{"formula": "Ge4Se3S", "sg": "P-1", "case": "In on Ge's site, an ordered alloy, on the 2i site with 1 S + 2 Se neighbours at a mean 2.53 Å", "xc": "r2SCAN+rVV10", "net atomic charge of In from Bader analysis, defect charge state 0 [e]": 0.89, "net atomic charge of In from Bader analysis, defect charge state -1 [e]": 0.69}
{"formula": "fluorinated bixbyite In2O3(111) with 3.4 F/nm²", "case": "top In atom (originally bonded to 3 O and 3 F) carrying 1 NMe3, 1.78 nm² surface cell", "xc": "r2SCAN+rVV10", "remark": "a state may be metastable", "Bader partial charge on the indium atom [e]": 1.98, "total net charge on the ligands (Bader) [e]": 0.17, "distance the In atom is displaced outwards [Å]": 0.34, "bond length from the In atom to its nearest bonded surface atom [Å]": 2.16, "number of unbroken bonds between the In atom and the surface": 6}